Calculated properties

Calculations on Ir2RhAl3 [P4/mmm] with r²SCAN yield an average DOS within approximately ±0.4 eV of the Fermi level of 0.274 states/eV per atom.
With r²SCAN, we obtain for tetragonal SrIrNiSb2(100) [P4/nmm, tetragonal] (d_slab = 6.8 Å) an average DOS within approximately ±0.2 eV of the Fermi level of 0.747 states/eV per atom.
Calculations on orthorhombic BaAu2SiS2Se2 [P21212, orthorhombic] with HSE yield a ΔHf of -0.91 eV/atom.
Calculations on tetragonal Pr2BiO2(101) [I4/mmm, tetragonal] (d_slab = 11.3 Å) with GGA-PBEsol yield a work function Φ of 2.05 eV.
Calculations on orthorhombic TaMoB [Cmcm, orthorhombic] with GGA-PBEsol yield a bulk modulus B of 290 GPa.
Calculations on the neutral point defect V_Hf (next to 4 C and 2 N) in orthorhombic Hf2Ta2C3N [Pmmm, orthorhombic] (32-atom supercell, referenced to the pure elements) with PET-MAD-S 1.6 (machine-learned potential) yield a formation energy E_f of 5.55 eV.
With r²SCAN, we obtain for tetragonal ZrNi2Cu(100) [I4/mmm, tetragonal] (d_slab = 5.7 Å) an E_surf of 2.14 J/m².
Calculations on the neutral point defect Y_i in rhombohedral Y8CSe3S4 [R-3m, rhombohedral] (supercell of 32 atoms) with HSE yield an average DOS within approximately ±0.4 eV of the Fermi level of 0.324 states/eV per atom.